At the PBEsol level, an Ag adatom on Rh(110) shows a shortest adatom–Rh bond length at the saddle point of the hop with the lowest activation energy of 2.59 Å, a transition-state height above the clean surface's topmost atom, for the lowest-barrier hop of 1.64 Å, a Bader partial charge at the lowest-barrier hop's transition state of 0.07 e and an unsigned Hirshfeld spin moment of the adatom in the transition state for the easiest hop of 0.00 μB.